Q: What does DFT (r2SCAN) give for cubic Mg1 Rh1 Zn1 Zr1 in F-43m?
A: The N(E) within ~0.2 eV of EF is 0.636 states/eV per atom and the ⟨vF⟩ is 4.484 10⁵ m/s.

Task: estimate the DFT-PBEsol result for a germanium substitutional on aluminum in cubic Al1 Mo6 Ti1 in Pm-3 (1 in 4).
Answer: N(E) within ~0.4 eV of EF 0.694 states/eV per atom

Task: estimate the DFT (r2SCAN) result for the tetragonal Ga1 Ge1 Ir2 La1 (100) surface in P4/nmm (6.3 Å film).
Answer: N(E) within ~0.2 eV of EF 0.514 states/eV per atom

Task: estimate the hybrid DFT (HSE06) result for the rhombohedral Ca1 H1 Sb1 Zn1 (11-20) surface in R-3m (4.3 Å film).
Answer: EA 2.73 eV

Task: estimate the hybrid DFT (HSE06) result for a cadmium substitutional on gallium in tetragonal Ga1 Pd5 Y1 in P4/mmm (1 in 4).
Answer: N(E) within ~0.4 eV of EF 0.264 states/eV per atom

Q: What does TM give for the cubic Ir3 Ru1 (111) surface in Pm-3m (4.4 Å film) (remark: doubtful: it includes the strain energy of another functional's geometry)?
A: The γ_surf is 3.02 J m-2.

Task: estimate the hybrid DFT (HSE06) result for orthorhombic In2 S1 Te2 in Imm2.
Answer: ΔEf -0.49 eV atom⁻¹

Q: What does DFT-PBEsol give for a tungsten substitutional on scandium in cubic C1 Sc6 Si2 in Fm-3m (1 in 24)?
A: The N(E) within ~0.4 eV of EF is 0.863 states/eV per atom.

Task: estimate the DFT-PBEsol result for La3NOS2 in C2/m.
Answer: θD from elastic constants 301.9 K

Task: estimate the optB88-vdW result for tetragonal Mo1 Pt5 V4 in P4/mmm.
Answer: N(E) within ~0.4 eV of EF 0.868 states/eV per atom

Q: What does DD-r2SCANH give for monoclinic Li2 Mg1 S4 Zr1 in P2/m?
A: The calculated band gap Eg is 2.01 eV.

Q: What does mBEEF give for trigonal As1 Ba2 H2 Mg2 P1 in P31m?
A: The V/N is 22.3 Å^3/atom.

Task: estimate the DFT (LDA) result for a gallium substitutional on cadmium (site 5 of 6) in monoclinic Cd6 Se5 Te1 in Pm (1 in 12) (remark: doubtful: it includes the strain energy of another functional's geometry).
Answer: energy of substitution 0.37 eV

Task: estimate the DFT-PBEsol result for a neutral H interstitial in Ba4SrAu2O8 in I4/mmm (60-atom cell, from the pure elements).
Answer: formation enthalpy 1.44 eV

Q: What does PET-OMat-S (machine-learned potential) give for Au substituting for Zn in B2 YbZn in Pm-3m (1 in 16)?
A: The energy of substitution is -1.08 eV.

Task: estimate the DFT (r2SCAN) result for the (100) surface of La3Pd2Si2N3 in I4/mmm (7.7 Å film).
Answer: N(E) within ~0.2 eV of EF 0.480 states/eV per atom

Q: What does r2SCAN+D3(BJ)-ATM give for a neutral missing barium atom in tetragonal Ba2 Ir1 O4 in P4/mmm (28-atom cell) (remark: not the ground state)?
A: The total spin magnetic moment of the cell is 10 Bohr magnetons and the largest single-site spin moment (m_max) is 1.077 Bohr magnetons.

Task: estimate the DFT (r2SCAN) result for neutral scandium on the bismuth site in hexagonal Bi1 P2 Sc3 in P6_3/mmc (36-atom cell).
Answer: N(E) within ~0.4 eV of EF 0.437 states/eV per atom

Task: estimate the DFT (r2SCAN) result for V substituting for Mo in TiMoC2 in R-3m (1 in 7).
Answer: energy of substitution -1.04 eV

Task: estimate the r2SCAN+D3(BJ)-ATM result for tetragonal Ga2 O1 Sc4 in I4/mmm.
Answer: ΔEf -1.38 eV atom⁻¹

Task: estimate the hybrid DFT (HSE06) result for triclinic Ge2 O12 Si1 Zn6 in P1.
Answer: calculated band gap Eg 4.29 eV

Q: What does DFT (LDA) give for the hexagonal Co1 Ni1 (11-20) surface in P-6m2 (3.7 Å film) (remark: doubtful: it includes the strain energy of another functional's geometry)?
A: The γ_surf is 3.11 J m-2.

Task: estimate the DFT-PBEsol result for the rhombohedral Co4 Ni2 Pt1 (11-20) surface in R3m (3.8 Å film).
Answer: calculated band gap Eg 0.00 eV

Task: estimate the DFT-PBEsol result for the orthorhombic In1 Pt3 Rh1 (001) surface in Cmcm (3.9 Å film).
Answer: N(E) within ~0.2 eV of EF 1.164 states/eV per atom

Task: estimate the r2SCAN+rVV10 result for CaMgGe in P4/nmm (remark: doubtful).
Answer: CBM effective mass 0.45 m_0

Task: estimate the DFT (r2SCAN) result for a neutral S vacancy (site 6 of 6) in Cd4Hg3S6Se in R3m (42-atom cell).
Answer: average outward displacement of the defect's nearest neighbors -0.259 angstrom and largest displacement of a host atom 1.362 angstrom

Task: estimate the r2SCAN+SOC result for an aluminum substitutional on zinc (site 1 of 2) in tetragonal Mg1 Rh4 Ti1 Zn2 in P4/mmm (1 in 8).
Answer: N(E) within ~0.4 eV of EF 0.348 states/eV per atom

Task: estimate the PET-OMAD-S (machine-learned potential) result for Ru2In3Pb in Fmmm.
Answer: B0 103 GPa

Q: What does DFT (r2SCAN) give for neutral arsenic on the germanium site (site 3 of 3) in tetragonal As1 Ge3 La2 Pd4 in P4mm (30-atom cell, from the pure elements)?
A: The formation enthalpy is -0.22 eV.

Q: What does DFT (r2SCAN) give for the tetragonal Al1 Sc2 Zn2 (100) surface in P4/mbm (6.7 Å film) (remark: doubtful)?
A: The N(E) within ~0.2 eV of EF is 0.871 states/eV per atom.

Q: What does hybrid DFT (HSE06) give for tetragonal Hf1 N2 O1 Zr1 in I4mm?
A: The calculated minimum direct band gap is 3.207 eV.

Task: estimate the optB88-vdW result for Pd4Bi4TeSe3 in R3.
Answer: V/N 24.7 Å^3/atom